Calculations on HgNO2 in P2_1/c (P = 6 GPa) with DD-RSH-CAM+SOC yield a computed lowest direct bandgap of 2.703 eV.